Calculated properties

Within r2SCAN0, Nd2Sn2O7 (Fd-3m) is found to have a volume of 13 Å³/atom. Within r²SCAN, ScPd2Sb (Fm-3m) is found to have a net magnetic moment of 0.0 μB/atom.